Formula, System, Method, Remark, Result
tetragonal rutile SnO2, "osmium dopant on a tin site, charge +1, spin 3/2, about D2h symmetry, nucleus: Sn with 6 O at 2.05 to 2.13 Å, 3.74 Å from the atom with the most spin, mean of 4 alike", HSE06, -, net unpaired spin inside the atomic Voronoi polyhedron 0.003 electrons; s contribution to the site's PAW-sphere spin magnetisation 0.001 electrons; l = 1 component of the spin population in the atom's PAW sphere 0.001 electrons; d-projected spin magnetization within the atom's PAW sphere 0.001 electrons; f-electron spin density integrated over the atomic PAW sphere 0.001 electrons
SnF4(001) surface, "reaction Sn(C2H5)2* + F* + C2H6(g) → Sn(C2H5)3* + HF(g) at a top Sn atom (originally bonded to 6 F), 1.65 nm² cell", r2SCAN+rVV10, not checked against measurements; a state may be metastable, reaction energy of ligand uptake 2.16 eV